compound  space group  case  theory  remark  result
tetragonal pentatungsten trisilicide  No. 140  W-rich by 0.2 at.%  PBEsol + transition-state theory with r2SCAN vibrations  the same calculation in r2SCAN missed its lab check on diffusion in compounds; leaves out a mechanism that could be faster; a lower path may exist  local Arrhenius slope −k_B ∂ln D/∂(1/T) at 300 °C for net-transport, non-tracer D of W along c 3.60 eV; log10 of the mass-transport (non-tracer) diffusion coefficient of W along the c axis in cm²/s at 100 °C -49.3; log10 of the mass-transport (non-tracer) diffusion coefficient of W along the c axis in cm²/s at 300 °C -32.3; log10 of the mass-transport (non-tracer) diffusion coefficient of W along the c axis in cm²/s at 400 °C -27.6
hexagonal intermetallic Al5W  No. 182  W-rich by 0.2 at.%  r2SCAN + transition-state theory with r2SCAN vibrations  this method missed its lab check on diffusion in compounds; a lower path may exist  local Arrhenius slope −k_B ∂ln D/∂(1/T) at 300 °C for net-transport, non-tracer D of W along c 3.24 eV; log10 of the mass-transport (non-tracer) diffusion coefficient of W along the c axis in cm²/s at 100 °C -47.3; log10 of the mass-transport (non-tracer) diffusion coefficient of W along the c axis in cm²/s at 300 °C -32.0; log10 of the mass-transport (non-tracer) diffusion coefficient of W along the c axis in cm²/s at 400 °C -27.8; frequency factor D_0 for net transport of tungsten along c, as distinct from tracer diffusion 0.0003 cm²/s; activation volume for net-transport (non-tracer) diffusion of W along the c axis 0.78 atomic volumes